Simulation summary

a (10-10)-oriented AgAlZr surface [P-62m] (5.9 Å film) was studied in HSE, where its work function φ equals 3.68 eV.

The (001) surface of Ca8PN4 [F-43m] (5.2 Å film) was studied in GGA-PBEsol, where its mean nearest-neighbour distance equals 2.350 Å, its slab thickness between the outermost nuclei equals 2.933 Å and its minimum nearest-neighbour distance equals 2.305 Å.

The point defect Cd(Zn) in GaTiZn [P63/mmc] (25% Cd) was studied in r²SCAN, where its length of lattice vector a equals 4.277 Å, its unit-cell parameter c equals 5.951 Å, its average of the 3 shortest interatomic distances from the doping site equals 2.470 Å and its atomic volume change ΔΩ/Ω_0 equals 4.277 %.

A (11-20) film of TaNi2P2 (about 15 Å thick (on the ordered crystal's own axes), with Co for the outermost Ni) was studied in r²SCAN, where its magnetization M equals 0.15 μB per atom.

The neutral point defect As(Al) (site 1 of 5) in Al5As5GaSb [P3m1] (48-atom cell) was studied in r²SCAN, where its total magnetic moment per cell equals 0.000 μB and its maximum local spin moment equals 0.000 μB.

A sheet of RaGa2Br6 [R3] (4 layers) was studied in rVV10 (remark: doubtful), where its valence band maximum below the vacuum level equals 6.84 eV.

Within HSEsol, a (0001)-oriented Fe2Ga3 surface [P-3m1] (19.5 Å film) is found to have an average DOS within approximately ±0.2 eV of the Fermi level of 0.285 states/eV per atom, a spin polarization around the Fermi energy of -17.31 % and a maximum local spin moment of 3.032 μB.

Within HSE, Na substituting for Mg in Mg2InSbN4 [Pmn21] (1 in 16) is found to have a computed gap between the highest occupied and lowest unoccupied levels of 1.231 eV, a total magnetic moment per cell of 1 μB and a maximum local spin moment of 0.689 μB.

Sn substituting for Pd in HfPd2Te6 [P-3m1] (1 in 8) was studied in HSE06+D3(BJ), where its substitution energy equals 0.83 eV.

The neutral point defect Y(Pt) in AuInPtY [F-43m] (32-atom cell, from the pure elements) was studied in SevenNet-0 (machine-learned potential), where its defect formation enthalpy ΔH_f equals 0.95 eV.

The neutral point defect Cl(i) in Cl6K2NaSb [R3] (30-atom cell) was studied in HSE, where its largest atomic shift in the host crystal equals 2.045 Å.

a (001)-oriented NbSn2 surface [I4/mmm] (18.5 Å film) was studied in SOGGA, where its work function φ equals 3.89 eV.

Within PET-MAD-S 1.6 (machine-learned potential), HfK4S8Ti3 [R-3m] is found to have a Debye temperature Θ_D from the average sound velocity of 370.9 K.

The point defect In(Sn) in SnY2Zn [P-1] (1 in 8) was studied in BEEF-vdW (remark: doubtful: it includes the strain energy of another functional's geometry), where its substitution energy equals 0.80 eV.

Within r2SCAN+SOC, the (110) surface of MgAuIn [F-43m] (11.4 Å film) is found to have a work function φ of 4.11 eV.

The (010) surface of HfTi7N4 [Imm2] (6.9 Å film) was studied in r²SCAN, where its surface formation energy equals 2.47 J m⁻².

AlB5Ga2N8 [R3m] was studied in GGA-PBEsol, where its computed largest E_g near the Fermi energy equals 1.896 eV and its computed gap between the highest occupied and lowest unoccupied levels equals 1.896 eV.

A neutral Ni-on-Ge antisite (4-fold site) in Ca2Ni4CuGe3 [P-4m2] (30-atom cell, from the pure elements) was studied in rMS-RPBEl (remark: doubtful: it includes the strain energy of another functional's geometry), where its defect formation enthalpy ΔH_f equals 1.56 eV.

Ga11SiP4As6Sb2 [Cm] was studied in HSE, where its computed largest E_g near the Fermi energy equals 0.521 eV and its computed gap between the highest occupied and lowest unoccupied levels equals 0.000 eV.

a (100)-oriented AgBaFS surface [P4/nmm] (4.2 Å film) was studied in HSE, where its mean nearest-neighbour distance equals 2.522 Å, its slab thickness between the outermost nuclei equals 2.431 Å and its minimum nearest-neighbour distance equals 2.514 Å.

Sr substituting for Rb (site 3 of 3) in Rb3KZn2Sn2 [Pm] (1 in 12) was studied in GGA-PBEsol, where its substitution energy equals -0.16 eV.

Within r²SCAN, the neutral point defect H(i) in Rh2RuTa [P4/mmm] (32-atom cell) is found to have an average DOS within approximately ±0.4 eV of the Fermi level of 0.670 states/eV per atom.

Within HSE, AgO3V [P1] (remark: doubtful: it relaxed to a cell whose proportions differ from the given one's by over 8%) is found to have a computed largest E_g near the Fermi energy of 3.379 eV and a computed gap between the highest occupied and lowest unoccupied levels of 3.379 eV.

Br5Fr2NbSe [I4mm] was studied in HSE12, where its computed direct gap E_g,dir equals 2.845 eV.

Within HSE, the point defect Sc(W) in O6V2W [P42/mnm] (1 in 4) is found to have a substitution energy of -2.24 eV.

Within N12, AgCu2S8Ti3 [R-3m] is found to have an average DOS within approximately ±0.4 eV of the Fermi level of 0.399 states/eV per atom and an enthalpy of mixing ΔH_mix from the R-3m end members Ti3Cu3S8 and Ti3Ag3S8 of 3.191 meV per atom.

Within HSE, a (001)-oriented Br6K2Os surface [C2/m] (5.9 Å film) is found to have a maximum local spin moment of 1.481 μB.

The neutral point defect V(Cu) in CuNiPd [I4mm] (27-atom cell) was studied in GGA-PBEsol, where its average outward relaxation of the first-neighbor shell around the defect equals -0.023 Å and its largest atomic shift in the host crystal equals 0.058 Å.

Within r²SCAN, a (10-11)-oriented BaF6V2 surface [P-31m] (14.3 Å film) (remark: not the ground state) is found to have a valence band maximum below the vacuum level of 2.69 eV.

The point defect Zr(Hf) in Hf2Pt9Ta [P4/mmm] (1 in 4) was studied in r²SCAN, where its length of lattice vector a equals 3.993 Å, its unit-cell parameter c equals 12.02 Å, its average of the 12 shortest interatomic distances from the doping site equals 2.841 Å and its atomic volume change ΔΩ/Ω_0 equals 0.189 %.

a (010)-oriented NiRh4Zn surface [C2/m] (3.9 Å film) was studied in r²SCAN, where its spin polarization around the Fermi energy equals -41.13 % and its maximum local spin moment equals 1.106 μB.

Within GGA-PBEsol, Cu3NaS2SeTeZr [Cm] is found to have an E_form of -0.68 eV atom⁻¹.